Calculations on an O atom (bonded to 1 In and 3 Zn; 2.74 Å from the defect) at an O vacancy (charge +2; the missing O was bonded to 2 In and 2 Zn; nearest metals In at 2.2 Å, Zn at 2.3 Å, Zn at 2.4 Å, In at 2.6 Å and Zn at 3.4 Å) in In-Zn-O in the amorphous phase (In:Zn at. ratio 1:2) with r²SCAN (remark: not checked against measurements; a learned potential made the glass; includes a lasting rearrangement of the glass; without the cell's charged background, about 0.2 eV higher per unit of positive charge; with the core hole its sign may differ) yield an initial-state O 1s binding-energy shift (relative to its element's mean in the defect-free film) of 0.06 eV and an initial-state O 1s binding-energy shift (relative to the same atom without the defect) of 0.41 eV.
Calculations on substitutional F at the O site in a-InGaZnO with In:Ga:Zn = 10:1:1 (O site, original bond lengths Zn–O 1.97 Å, In–O 2.13 and 2.21 Å, Ga–O 2.15 Å, EF at the CBM, referenced to ½F2 and ½O2) with HSE06 (remark: a learned potential made the glass; not checked against measurements; one site in one model) yield a formation energy (charge +1) of -1.66 eV.